First-principles data

Hf3Co4Sn (P4/mmm) | DFT (r2SCAN) | ρ<sub>calc</sub>: 11.85 g/cm³ | energy relative to competing phases: 29 meV atom⁻¹ | cohesive energy (E<sub>coh</sub>): 5.53 eV per atom | density of states at the Fermi level: 0.30 per eV per atom
LiBC3 (Pmm2) | DFT (r2SCAN) | ρ<sub>calc</sub>: 2.07 g/cm³ | energy relative to competing phases: 75 meV atom⁻¹ | cohesive energy (E<sub>coh</sub>): 6.32 eV per atom | density of states at the Fermi level: 0.02 per eV per atom
Y2RuRhGa2 (Pmn21) | DFT (PBE) | ρ<sub>calc</sub>: 7.48 g/cm³ | energy relative to competing phases: -27 meV atom⁻¹ | cohesive energy (E<sub>coh</sub>): 5.07 eV per atom | density of states at the Fermi level: 0.77 per eV per atom
YBiAl2O6 (Pmc21) | DFT (r2SCAN) | ρ<sub>calc</sub>: 7.08 g/cm³ | energy relative to competing phases: 50 meV atom⁻¹ | cohesive energy (E<sub>coh</sub>): 6.00 eV per atom
Gd2S3-type scandium sesquioxide (Pnma) | DFT (PBE) | ρ<sub>calc</sub>: 4.33 g/cm³ | cohesive energy (E<sub>coh</sub>): 6.89 eV per atom; vs experiment: Sc2O3 (Ia-3): cohesive energy 7.07 eV per atom (heats of formation); Sc2O3 (body-centred cubic, Ia-3): density 3.864 g/cm³
CaFe<sub>2</sub>Si<sub>2</sub> (I4/mmm) | DFT (r2SCAN) | ρ<sub>calc</sub>: 4.37 g/cm³ | energy relative to competing phases: 27 meV atom⁻¹ | cohesive energy (E<sub>coh</sub>): 4.50 eV per atom | density of states at the Fermi level: 0.37 per eV per atom
Li<sub>3</sub>BaCd (Cm) | DFT (r2SCAN) | ρ<sub>calc</sub>: 3.14 g/cm³ | cohesive energy (E<sub>coh</sub>): 1.68 eV per atom | density of states at the Fermi level: 0.52 per eV per atom
Ca2PdI2 (No. 164) | r2SCAN+rVV10 | ρ<sub>calc</sub>: 4.38 g/cm³ | energy relative to competing phases: 166 meV atom⁻¹ | cohesive energy (E<sub>coh</sub>): 3.55 eV per atom
Cs<sub>3</sub>AgGe<sub>4</sub> (Pmmn) | r2SCAN+rVV10 | ρ<sub>calc</sub>: 4.63 g/cm³ | cohesive energy (E<sub>coh</sub>): 2.99 eV per atom
inverse perovskite Nd<sub>3</sub>InN | DFT (PBE) | ρ<sub>calc</sub>: 7.28 g/cm³ | energy relative to competing phases: -107 meV atom⁻¹ | density of states at the Fermi level: 0.38 per eV per atom
Ho<sub>3</sub>Pt<sub>4</sub>Al<sub>4</sub> (Immm) | DFT (PBE) | ρ<sub>calc</sub>: 10.95 g/cm³ | energy relative to competing phases: 7 meV atom⁻¹ | density of states at the Fermi level: 0.63 per eV per atom
LiBaP<sub>7</sub> (R3m) | DFT (r2SCAN) | ρ<sub>calc</sub>: 2.44 g/cm³ | energy relative to competing phases: 113 meV atom⁻¹ | cohesive energy (E<sub>coh</sub>): 3.48 eV per atom
beta-niobium subnitride | r2SCAN+rVV10 | ρ<sub>calc</sub>: 8.26 g/cm³ | energy relative to competing phases: -151 meV atom⁻¹ | cohesive energy (E<sub>coh</sub>): 7.22 eV per atom | density of states at the Fermi level: 0.37 per eV per atom; vs experiment: Nb2N (hexagonal, P63/mmc): density 8.33 g/cm³
rock-salt lanthanum monotelluride (Fm-3m) | DFT (PBE) | ρ<sub>calc</sub>: 6.48 g/cm³ | cohesive energy (E<sub>coh</sub>): 4.91 eV per atom | density of states at the Fermi level: 0.77 per eV per atom; vs experiment: density 6.68 g/cm³ (cubic, theoretical density)
rhodium orthovanadate (Cmcm) | DFT (r2SCAN) | ρ<sub>calc</sub>: 5.86 g/cm³ | cohesive energy (E<sub>coh</sub>): 5.40 eV per atom | density of states at the Fermi level: 0.229 per eV per atom
Mn3Fe3Si2P (P-62m) | DFT (r2SCAN) | ρ<sub>calc</sub>: 6.58 g/cm³ | energy relative to competing phases: -19 meV atom⁻¹ | cohesive energy (E<sub>coh</sub>): 4.48 eV per atom | density of states at the Fermi level: 0.42 per eV per atom